DFT results

According to HSE06+D3(BJ)-ATM, Al2As2Ga2PSb in P2 (remark: doubtful: it includes the strain energy of another functional's geometry) has an energy of mixing from Ga4PAs2Sb and Al4PAs2Sb in the P-42m structure of 2.088 meV/atom.